First-principles data

compound  space group  case  method  remark  result
InGaAlP3  P3m1  -  PBEsol  doubtful  mean electronic dielectric constant ε∞ 10.02; direction-averaged lattice contribution to the thermal conductivity at 300 K 31.70 W/(m K); basal-plane (⊥ c) lattice thermal conductivity at T = 300 K 36.08 W/(m K); lattice thermal conductivity parallel to c (300 K) 22.95 W/(m K); isotopically pure lattice thermal conductivity κ_pure at 300 K, averaged over x, y and z 32.24 W/(m K); long-wavelength refractive index n∞ averaged over polarisation directions 3.166
fergusonite LuNbO4  C2/c  +0.8% uniaxial strain along [100]  r2SCAN+D3(BJ)-ATM  -  mean electronic dielectric constant ε∞ 4.610; long-wavelength refractive index n∞ averaged over polarisation directions 2.147
ordered Mg0.25Cd0.25Zn0.5S  I-42m  under uniaxial strain of -0.75% in the [110] direction  r2SCAN+D3(BJ)  -  mean electronic dielectric constant ε∞ 4.976; long-wavelength refractive index n∞ averaged over polarisation directions 2.231
Ca2SnS3  Immm  -  r2SCAN  doubtful: the cell's symmetry or starting geometry may have kept it from a lower structure  mean electronic dielectric constant ε∞ 7.938